According to LAK on r2SCAN geometries, an O atom (bonded to 2 In and 2 Zn; 3.58 Å from the defect) at interstitial H (charge +1; as a hydroxyl; nearest metals Ga at 2.3 Å, In at 2.7 Å, In at 2.8 Å, Ga at 2.8 Å and In at 3.0 Å) in amorphous InGaZnO4 (remark: such values missed their lab check; a learned potential made the glass) has a nuclear quadrupole coupling constant C_Q of ¹⁷O of 1.67 MHz.